| crystal | system | method | remark | result |
|---|---|---|---|---|
| amorphous In2O3 | In atom (bonded to 6 O; 3.24 Å from the defect) at two interstitial H from a split H2 (charge 0; as one H on metal and a hydroxyl; the metals nearest to either H are In at 1.9 Å, In at 2.1 Å, In at 2.6 Å, In at 2.6 Å and In at 3.1 Å) | LAK on r²SCAN geometries | such values missed their lab check, which had only other elements; a learned potential made the glass; includes a lasting rearrangement of the glass; the sign means little, as η is near 1 | ¹¹⁵In quadrupolar coupling constant C_Q 146 MHz |
| amorphous In-Ga oxide (In:Ga = 2:1) | In atom (bonded to 5 O and 1 H; to 5 O without the defect; 1.55 Å from the defect) at an O vacancy holding one H (charge +1; as H on metal; the missing O was bonded to 1 In and 2 Ga; nearest metals In at 1.6 Å, Ga at 1.9 Å, Ga at 3.2 Å, In at 3.2 Å and Ga at 3.3 Å) | r²SCAN | such values missed their lab check, which had only other elements; a learned potential made the glass; includes a lasting rearrangement of the glass | ¹¹⁵In quadrupolar coupling constant C_Q 280 MHz; η (EFG) 0.87 |
| amorphous ternary oxide containing indium and gallium in a mole ratio of 1 to 1 | In atom (bonded to 6 O at 2.10 to 2.34 Å), defect-free, quenched sample 7 | r²SCAN with semicore states | such values missed their lab check, which had only other elements; a learned potential made the glass; the sign means little, as η is near 1 | ¹¹⁵In quadrupolar coupling constant C_Q 165 MHz |
| amorphous multicomponent oxide with In, Ga and Zn cations in a mole ratio of 3:2:1 | In atom (bonded to 6 O at 2.10 to 2.41 Å), defect-free, quenched sample 3 | LAK on r²SCAN geometries | such values missed their lab check, which had only other elements; a learned potential made the glass | ¹¹⁵In quadrupolar coupling constant C_Q -133 MHz |
| amorphous In-Zn oxide (In:Zn = 2:1) | In atom (bonded to 5 O; 3.27 Å from the defect) at an O vacancy with one H 2.8 Å away (charge -1; as H on metal; the missing O was bonded to 3 In; the metals nearest to the vacant site are In at 1.4 Å, Zn at 2.0 Å, Zn at 2.4 Å, In at 2.5 Å and Zn at 3.2 Å) | r²SCAN | such values missed their lab check, which had only other elements; a learned potential made the glass; the structure isn't a minimum in HSE06; it may ionize in a larger cell; metals trap two of the electrons, and in HSE06 such forms are almost never as stable as charge +1; the sign means little, as η is near 1 | ¹¹⁵In quadrupolar coupling constant C_Q 185 MHz; η (EFG) 1 |
| amorphous In-Ga-Zn oxide (In:Ga:Zn = 2:3:1) | In atom (bonded to 6 O; 3.91 Å from the defect) at interstitial H (charge -1; as H on metal; nearest metals In at 1.7 Å, In at 3.0 Å, Ga at 3.1 Å, Ga at 3.3 Å and Ga at 3.6 Å) | r²SCAN | such values missed their lab check, which had only other elements; a learned potential made the glass; usually not the lowest form at this charge | ¹¹⁵In quadrupolar coupling constant C_Q -86 MHz; η (EFG) 0.86 |
| amorphous In-Zn oxide (In:Zn = 5:1) | In atom (with a share of the trapped electrons; neighbours O at 2.13, 2.25, 2.26 and 2.40 Å; nearest metal In at 2.89 Å; 1.94 Å from the defect) at an O vacancy with one H 3.7 Å away (charge -1; as H on metal; the missing O was bonded to 3 In; the metals nearest to the vacant site are In at 1.9 Å, In at 2.0 Å, In at 2.4 Å, In at 2.7 Å and Zn at 4.0 Å) | LAK on r²SCAN geometries | such values missed their lab check, which had only other elements; a learned potential made the glass; the structure isn't a minimum in HSE06; it may ionize in a larger cell; metals trap two of the electrons, and in HSE06 such forms are almost never as stable as charge +1 | ¹¹⁵In quadrupolar coupling constant C_Q -234 MHz; η (EFG) 0.73 |
| amorphous ternary oxide containing indium and zinc in a mole ratio of 1 to 1 | In atom (bonded to 6 O at 2.08 to 2.32 Å), defect-free, quenched sample 5 | r²SCAN with semicore states | such values missed their lab check, which had only other elements; a learned potential made the glass | ¹¹⁵In quadrupolar coupling constant C_Q -204 MHz |
| amorphous multicomponent oxide with In, Ga and Zn cations in a mole ratio of 2:1:2 | In atom (bonded to 6 O; 3.70 Å from the defect) at an O vacancy with one H 2.9 Å away (charge -1; as H on metal; the missing O was bonded to 2 Ga and 1 Zn; the metals nearest to the vacant site are In at 2.1 Å, In at 2.1 Å, Zn at 2.2 Å, Zn at 3.3 Å and Ga at 3.4 Å) | LAK on r²SCAN geometries | such values missed their lab check, which had only other elements; a learned potential made the glass; it may ionize in a larger cell; metals trap two of the electrons, and in HSE06 such forms are almost never as stable as charge +1; includes a lasting rearrangement of the glass | ¹¹⁵In quadrupolar coupling constant C_Q -186 MHz |
| amorphous multicomponent oxide with In, Ga and Zn cations in a mole ratio of 10:1:1 | In atom (bonded to 5 O; to 6 O without the defect; 2.57 Å from the defect) at an O vacancy (charge 0; the missing O was bonded to 4 In; nearest metals In at 1.5 Å, In at 1.9 Å, In at 2.4 Å, In at 2.6 Å and In at 3.7 Å) | HSE06 on r²SCAN geometries | such values missed their lab check, which had only other elements; a learned potential made the glass; includes a lasting rearrangement of the glass | ¹¹⁵In quadrupolar coupling constant C_Q -318 MHz |
| amorphous ternary oxide containing indium and gallium in a mole ratio of 1 to 5 | In atom (bonded to 6 O; 3.67 Å from the defect) at an O vacancy holding two H (charge 0; as two H on metals; the missing O was bonded to 3 Ga; nearest metals Ga at 2.0 Å, Ga at 2.1 Å, Ga at 2.5 Å, Ga at 3.4 Å and In at 3.5 Å) | HSE06 on r²SCAN geometries | such values missed their lab check, which had only other elements; a learned potential made the glass | ¹¹⁵In quadrupolar coupling constant C_Q -273 MHz |
| amorphous In-Zn oxide (In:Zn = 1:2) | In atom (bonded to 6 O; 3.84 Å from the defect) at an O vacancy (charge 0; the missing O was bonded to 2 In and 1 Zn; nearest metals In at 1.6 Å, Zn at 1.6 Å, In at 2.1 Å, Zn at 2.9 Å and Zn at 3.2 Å) | r²SCAN | such values missed their lab check, which had only other elements; a learned potential made the glass; the sign means little, as η is near 1 | ¹¹⁵In quadrupolar coupling constant C_Q 176 MHz; η (EFG) 0.95 |
| amorphous multicomponent oxide with In, Ga and Zn cations in a mole ratio of 1:1:2 | In atom (bonded to 6 O; 2.97 Å from the defect) at interstitial H (charge +1; as a hydroxyl; nearest metals Zn at 2.4 Å, Zn at 2.6 Å, Zn at 2.8 Å, Ga at 2.9 Å and In at 3.0 Å) | r²SCAN | such values missed their lab check, which had only other elements; a learned potential made the glass; includes a lasting rearrangement of the glass | ¹¹⁵In quadrupolar coupling constant C_Q 232 MHz; η (EFG) 0.13 |
| amorphous multicomponent oxide with In, Ga and Zn cations in a mole ratio of 5:1:6 | In atom (with a share of the trapped electrons; neighbours O at 2.15, 2.17, 2.24 and 2.49 Å; nearest metal Zn at 2.72 Å; 3.1 Å from the defect) at interstitial H (charge -1; as a hydroxyl; nearest metals Zn at 2.4 Å, Zn at 2.4 Å, In at 2.6 Å, In at 2.7 Å and Ga at 3.1 Å) | LAK on r²SCAN geometries | such values missed their lab check, which had only other elements; a learned potential made the glass; it may ionize in a larger cell; metals trap two of the electrons, and in HSE06 such forms are almost never as stable as charge +1 | ¹¹⁵In quadrupolar coupling constant C_Q -322 MHz; η (EFG) 0.71 |
| a-InGaZnO4 (cooling rate 3 K/ps) | In atom (bonded to 6 O; 2.61 Å from the defect) at interstitial H (charge -1; as a hydroxyl; nearest metals Zn at 2.5 Å, In at 2.6 Å, In at 2.7 Å, In at 2.7 Å and In at 2.7 Å) | HSE06 on r²SCAN geometries | such values missed their lab check, which had only other elements; a learned potential made the glass; metals trap two of the electrons, and in HSE06 such forms are almost never as stable as charge +1; includes a lasting rearrangement of the glass; the sign means little, as η is near 1 | ¹¹⁵In quadrupolar coupling constant C_Q -168 MHz |
| amorphous In-Ga-Zn oxide (In:Ga:Zn = 1:4:1) | In atom (bonded to 6 O at 2.12 to 2.42 Å), defect-free, quenched sample 3 | r²SCAN with semicore states | such values missed their lab check, which had only other elements; a learned potential made the glass | ¹¹⁵In quadrupolar coupling constant C_Q -105 MHz |